First-principles data

A surface Mo atom (bonded to 10 Mo, and to O of the adsorbate; 0.4 Å above the adsorbate-free surface's top heavy atom) beside intact adsorbed MoO2Cl2 on bare Mo(110) (coverage 0.89 per nm²) was studied in RPBE ΔSCF on r2SCAN+rVV10 geometries (remark: its lab check passed, but had no case like this; partly dissociated, with a bond stretched by over 18%; at best metastable, as a reacted form is lower), where its Mo 3d5/2 binding energy (referenced to the Fermi level, calibrated to one measured line) equals 228.24 eV and its Mo 3d5/2 BE shift from the substrate signal equals 0.34 eV.